magnesium oxide MgO, zirconium atom occupying a magnesium lattice site (ZrMg), defect charge 0, spin quantum number 1, local symmetry approx. D4h; hybrid DFT (HSE06); net spin on all the Mg atoms 0.18 electrons; net spin on all the O atoms 0.51 electrons; net spin on all the Zr atoms 1.31 electrons